Crystal, System, Theory, Remark, Result
reaction RhCl(PF3)(g) + e⁻ → RhCl⁺(g) + PF3(g) + 2e⁻, -, ωB97M-V//ωB97X-D3(BJ), not checked against measurements; a ground state's spin is unsure, thermochemical reaction threshold ΔE(0 K) 10.66 eV
clean a-Al2O3 surface, "reaction Hf(NEtMe)4 → Hf(NEtMe)3* + NEtMe* (Hf(NEtMe)4 = tetrakis(ethylmethylamido)hafnium), in-plane cell area 1.11 nm², pressure of the gas 10 Pa", transition-state theory on ωB97M-V//r2SCAN+rVV10, "r2SCAN+rVV10 missed its lab check on sticking probabilities; an unconfirmed saddle; crowded by its periodic images; includes a rearrangement of the surface; one patch of a glass that a learned potential made; the product can fall back, so it assumes a further step that takes 1 s; with estimated vibrations", "log10 of the net rate per site in s⁻¹ at 150 °C, ignoring competing reactions -13.6; log10 of the net rate per site in s⁻¹ at 250 °C, ignoring competing reactions -10.7; log10 of the net rate per site in s⁻¹ at 350 °C, ignoring competing reactions -8.8; log10 of the net rate per site in s⁻¹ at 450 °C, ignoring competing reactions -7.4"
single Cu atom on free-standing ML 1T-HfSe2 with a top-bottom Se vacancy pair at the shortest possible separation, -, HSE06+rVV10 on r2SCAN+rVV10 geometries, not checked against measurements; the empty opening is metastable; leaving the opening costs more, through-plane migration barrier across the sheet from the landing site 0.69 eV
gaseous V(OMe)2⁻, "triplet, anion of: dimethoxovanadium", PBE0-D3(BJ)//ωB97X-D3(BJ), "the singlet is spin-contaminated, so the true gap is probably about twice this", singlet energy relative to the triplet (without ZPE) 0.40 eV
gas-phase oxygen transfer Ir(acac) + N2O → IrO(acac) + N2, acac: acetylacetonate, ωB97X-D3(BJ), -, first reactant's Hirshfeld charge on iridium 0.05 e; reacting N-O bond distance in reactant 2 1.18 angstrom; Mayer bond order in reactant 2 of the N–O bond involved in the reaction 1.74; Hirshfeld atomic charge of N at the reaction center in reactant 2 0.22 e
OH⁺ + HfCl + 2e⁻ fragmentation channel of gas-phase HfCl(OH) under electron impact, -, B2GP-PLYP-D3(BJ)//ωB97X-D3(BJ), not checked against measurements; the spin-orbit correction may lower a closed shell slightly too much; spin-contaminated, thermochemical reaction threshold ΔE(0 K) 18.77 eV
gas-phase reaction RuH2(PF3)4 → RuH2(PF3)3 + PF3, -, ωB97M-V//PBE0-D3(BJ), this method missed its lab check, enthalpy of reaction at 298 K 182.6 kJ mol⁻¹
Ge(111) with a single hydrogen atom chemisorbed on each first-layer germanium atom, "etch step (*Ge)SiI3 + I2(g) → *GeI + SiI4(g) (I2 breaking the last Si-Ge back bond), 1.25 nm² surface cell", transition-state theory on RPBE//r2SCAN+rVV10, r2SCAN+rVV10 missed its lab check on barriers; a lower path may exist, decadic logarithm of the barrier-crossing frequency per vacant site in s⁻¹ from the gas at 1 Torr and 25 °C -24.5; decadic logarithm of the barrier-crossing frequency per vacant site in s⁻¹ from the gas at 1 Torr and 250 °C -13.2; decadic logarithm of the barrier-crossing frequency per vacant site in s⁻¹ from the gas at 1 Torr and 600 °C -7.0